Computed values

We ran DFT-r2SCAN on Cd$_2$HgZnS$_4$ [R3m] and found that its hole conductivity effective mass (directional harmonic mean) is 0.325 m₀.
When Ga$_5$Al$_3$Sb$_8$ [Amm2] is calculated with DFT (LDA), the hole conductivity effective mass (directional harmonic mean) is 0.062 m₀.
We ran mBEEF on K$_2$PBr$_5$ [I4mm] (remark: doubtful) and found that its hole conductivity effective mass (directional harmonic mean) is 1.950 m₀.
We ran TASK on Sr2Bi2O2S3 [C2/m] and found that its hole conductivity effective mass (directional harmonic mean) is 0.591 m₀.
When Cs$_2$K$_2$Cd$_4$As$_3$P [Cm] is calculated with HISS, the hole conductivity effective mass (directional harmonic mean) is 0.136 m₀ and the enthalpy of mixing ΔH$_{mix}$ from the P$\bar{3}$m1 end members CsKCd$_2$P$_2$ and CsKCd$_2$As$_2$ is 2.272 meV/atom.
When Be2Cd2STe3 [Pmm2] is calculated with EV93, the hole conductivity effective mass (directional harmonic mean) is 0.351 m₀.
When BeCd3Se2Te2 [Pmm2] is calculated with r2SCAN+rVV10, the hole conductivity effective mass (directional harmonic mean) is 0.252 m₀.
When KNaLi$_2$Te$_2$ [P4mm] is calculated with WC, the hole conductivity effective mass (directional harmonic mean) is 0.543 m₀.
We ran r2SCAN+D4+SOC on ZnAt$_2$ [P4$_2$/nmc] and found that its hole conductivity effective mass (directional harmonic mean) is 0.216 m₀.
We ran DFT-r2SCAN on Fr$_2$CuAgTiSe$_4$ [C222] and found that its hole conductivity effective mass (directional harmonic mean) is 0.875 m₀.
We ran DFT-PBEsol on ZrGe$_2$N$_4$ [R3m] (remark: doubtful) and found that its hole conductivity effective mass (directional harmonic mean) is 1.204 m₀.
We ran DFT-r2SCAN on Sc$_2$CuAgSn$_2$S$_6$ [Cm] and found that its hole conductivity effective mass (directional harmonic mean) is 0.615 m₀ and its highest zone-center phonon frequency of the computed cell is 353.9 1/cm.
We ran DFT-r2SCAN on Ba$_3$Ca$_4$O$_7$ [Immm] and found that its hole conductivity effective mass (directional harmonic mean) is 0.914 m₀.
When Pb$_4$SSe$_2$Te [R3m] is calculated with optB88-vdW (remark: doubtful), the hole conductivity effective mass (directional harmonic mean) is 0.123 m₀.
When BaSrAgAuO$_4$ [P$\bar{1}$] is calculated with DFT-r2SCAN (remark: doubtful), the hole conductivity effective mass (directional harmonic mean) is 1.597 m₀.
When RbBiSe$_2$ [R$\bar{3}$m] is calculated with DFT-r2SCAN (remark: doubtful), the hole conductivity effective mass (directional harmonic mean) is 0.862 m₀.
When H4CuO2Br2 [C2/m] is calculated with AM05+U+SOC (remark: not the ground state; doubtful), the hole conductivity effective mass (directional harmonic mean) is 1.569 m₀.
When Sr3Ca3As4P2 [P-62m] is calculated with r2SCAN+rVV10, the hole conductivity effective mass (directional harmonic mean) is 0.531 m₀ and the enthalpy of mixing ΔH$_{mix}$ from the P$\bar{6}$2m end members Ca$_3$As$_2$P and Sr$_3$As$_2$P is 11.58 meV/atom.
We ran r2SCAN+D3(BJ) on Ba$_3$Ca$_3$Sr$_2$Ta$_4$O$_{18}$ [P$\bar{6}$] (remark: doubtful) and found that its hole conductivity effective mass (directional harmonic mean) is 4.380 m₀.
We ran PBEsol+D3(BJ) on Cu$_4$Cd$_2$SiGeS$_8$ [Pm] and found that its hole conductivity effective mass (directional harmonic mean) is 0.446 m₀.
When RbAuSeO$_2$ [C2/c] is calculated with DFT-r2SCAN, the hole conductivity effective mass (directional harmonic mean) is 2.220 m₀.
We ran DFT-PBEsol on KRhSe2 [R-3m] and found that its hole conductivity effective mass (directional harmonic mean) is 1.164 m₀.
When W3S5Se [P3m1] is calculated with rVV10, the hole conductivity effective mass (directional harmonic mean) is 0.798 m₀, the G$_H$ is 37.73 GPa, the Young's modulus (Voigt–Reuss–Hill average) is 93.16 GPa, the second-order elastic constant C$_{11}$ is 218.7 GPa and the second-order elastic constant C$_{12}$ is 50.98 GPa.
We ran DFT-r2SCAN on Sr$_3$CaH$_8$ [I4/mmm] and found that its hole conductivity effective mass (directional harmonic mean) is 0.350 m₀.